Q: What does r2SCAN+rVV10 give for Cs$_{2}$MnPu$_{2}$Se$_{6}$ (No. 12)?
A: The VBM offset between the two spin channels is 0.79 eV and the E$_{CBM}$(opposite spin) − E$_{CBM}$ is 1.53 eV.

Q: What does r2SCAN meta-GGA give for CsEu$_{2}$F$_{7}$ (No. 12)?
A: The VBM offset between the two spin channels is 1.49 eV and the E$_{CBM}$(opposite spin) − E$_{CBM}$ is 3.77 eV.

Q: What does r2SCAN+rVV10 give for K2CeScS4 (P2/m)?
A: The VBM offset between the two spin channels is 1.99 eV and the E$_{CBM}$(opposite spin) − E$_{CBM}$ is 0.06 eV.

Q: What does r2SCAN+rVV10 give for Ba$_{2}$HgPuS$_{5}$ (No. 9)?
A: The VBM offset between the two spin channels is 0.13 eV and the E$_{CBM}$(opposite spin) − E$_{CBM}$ is 1.20 eV.

Task: estimate the r2SCAN+U+rVV10 result for V$_{3}$TeBr$_{4}$Cl$_{3}$ (No. 1).
Answer: VBM offset between the two spin channels 0.32 eV and E$_{CBM}$(opposite spin) − E$_{CBM}$ 1.30 eV

Task: estimate the r2SCAN+U result for Sr2FeTiO6 (P4/mmm).
Answer: VBM offset between the two spin channels 0.21 eV and E$_{CBM}$(opposite spin) − E$_{CBM}$ 0.75 eV

Task: estimate the r2SCAN meta-GGA result for LaCeCu$_{2}$O$_{2}$S$_{2}$ (No. 99).
Answer: VBM offset between the two spin channels 1.27 eV and E$_{CBM}$(opposite spin) − E$_{CBM}$ 0.32 eV

Task: estimate the r2SCAN+U+rVV10 result for K$_{6}$Co$_{3}$Cl$_{14}$ (No. 1).
Answer: VBM offset between the two spin channels 0.28 eV and E$_{CBM}$(opposite spin) − E$_{CBM}$ 3.27 eV

Q: What does r2SCAN meta-GGA give for KCu$_{2}$(SO$_{4}$)$_{2}$(OH)$_{2}$ (No. 12)?
A: The VBM offset between the two spin channels is 0.12 eV and the E$_{CBM}$(opposite spin) − E$_{CBM}$ is 0.10 eV.